[DD-PBE0] an O vacancy holding one H in amorphous In-Sn-Zn oxide (In:Sn:Zn = 3:1:2), Fermi level at the conduction band minimum, against ½O2 and ½H2 (remark: a learned potential made the glass; not checked against measurements; some of its traps are shallow in r2SCAN, and may ionise in a larger cell): formation energy standard deviation among defect sites, charge -1 = 0.84 eV
[HSE06] interstitial F in non-crystalline In-Ga oxide of metal ratio In:Ga = 3:1, Fermi level at the conduction band minimum, against ½F2 (remark: a learned potential made the glass; not checked against measurements): formation energy standard deviation among defect sites, charge -1 = 0.22 eV
[HSE06] substitutional hydrogen on an oxygen site, H_O, in amorphous indium gallium zinc oxide (In:Ga:Zn = 5:1:3), Fermi level at the conduction band minimum, against ½O2 and ½H2 (remark: a learned potential made the glass; not checked against measurements; some of its traps are shallow in r2SCAN, and may ionise in a larger cell): formation energy standard deviation among defect sites, charge -1 = 0.36 eV
[HSE06] substitutional hydrogen on an oxygen site, H_O, in amorphous indium gallium zinc oxide (In:Ga:Zn = 4:2:3), Fermi level at the conduction band minimum, against ½O2 and ½H2 (remark: a learned potential made the glass; not checked against measurements): formation energy standard deviation among defect sites, charge +1 = 0.29 eV
[DD-PBE0] one F atom replacing one O atom in a-InGaZnO₄ at a reduced density of 4.75 g/cm³, Fermi level at the conduction band minimum, against ½F2 and ½O2 (remark: a learned potential made the glass; not checked against measurements): formation energy standard deviation among defect sites, charge +1 = 0.30 eV
[HSE06 (relaxed in HSE06)] substitutional Cl at the O site in amorphous In₂O₃, Fermi level at the conduction band minimum, against ½Cl2 and ½O2 (remark: a learned potential made the glass; not checked against measurements; some sites trap no further electrons): formation energy standard deviation among defect sites, charge +1 = 0.50 eV
[HSE06 (relaxed in HSE06)] amorphous indium gallium zinc oxide (In:Ga:Zn = 2:1:1 in atomic ratio) with interstitial oxygen, Fermi level at the conduction band minimum, against ½O2 (remark: a learned potential made the glass; not checked against measurements, and a related check on crystals missed): formation energy standard deviation among defect sites, charge 0 = 0.17 eV, formation energy standard deviation among defect sites, charge -1 = 0.23 eV, formation energy standard deviation among defect sites, charge -2 = 0.38 eV
[r2SCAN] interstitial H in non-crystalline Ga-Zn oxide of metal ratio Ga:Zn = 1:1, Fermi level at the conduction band minimum, against ½H2 (remark: a learned potential made the glass; not checked against measurements): formation energy standard deviation among defect sites, charge +1 = 0.21 eV, width (standard deviation) of the distribution of formation energies over sites for charge -1 (hydride centers only at -1) = 0.32 eV